First-principles data

crystal; case; theory; remark; result
4H-carborundum; Be–Al complex (Be_Si–Al_Si), 4H polytype, charge 0, spin 1/2, on the hexagonal site of Si and the quasi-cubic site of Si, about Cs symmetry, nucleus: C with 1 Be at 1.80 Å and 3 Si at 1.87 to 1.89 Å, 3.16 Å from the atom with the most spin; r2SCAN on HSE06 geometries; "the ground state is unsure; may be spin-contaminated; rough, as it's sensitive to the k-mesh; in a test radical the isotropic part was over 25% off the all-electron value"; "isotropic HFCC for ¹³C 14.0 MHz; dipolar ¹³C hyperfine coupling constant T (A∥ = a_iso + 2T) 0.67 MHz"
diamond (carbon); substitutional S impurity, charge +1, spin 1/2, about C3v symmetry, nucleus: C with 4 C at 1.54 to 1.56 Å, 2.94 Å from the atom with the most spin, mean of 3 alike; hybrid DFT (HSE06); -; "isotropic HFCC for ¹³C 27.6 MHz; dipolar ¹³C hyperfine coupling constant T (A∥ = a_iso + 2T) 0.88 MHz; Voronoi spin population of the atom 0.007 electrons; PAW-sphere s spin population of the atom 0.004 electrons; integrated p spin density inside the atomic PAW sphere 0.003 electrons"